Computed values

1. GaPtV₆ [No. 200], neutral missing platinum atom, 32-atom cell: DFT (r2SCAN) density of states within about 0.4 eV of the Fermi level 1.188 states/eV per atom
2. WMoS3Te [R3m], neutral Te-on-Mo antisite, 54-atom cell: r2SCAN+D3(BJ)-ATM net spin moment of the cell 1.995 μB, largest spin moment on one atom 0.200 μB
3. Ni₂Y₂Te [No. 187]: HSE03 theoretical band gap 0.00 eV
4. Ga2Al3AsSb4 [Cm], (010) surface, 4.3 Å film: hybrid DFT (HSE06) theoretical band gap 2.04 eV
5. Al₂Ni₂PtCo [No. 99], zinc-for-cobalt substitution, 1 in 4: PBEsol+DMFT largest lasting moment of a d shell in the paramagnet 0.746 μB, largest instantaneous moment of a d shell 1.553 μB
6. Ga₈Au₄Re₃Mn [No. 42]: DFT (r2SCAN) net moment 0.26 μB per atom
7. Ba2Zn2PSbO [P1]: DFT (r2SCAN) volume 23.9 Å³ per atom
8. Al₄Pt₅Cu₃Ru₂ [No. 38]: DFT (r2SCAN) energy of formation -0.30 eV per atom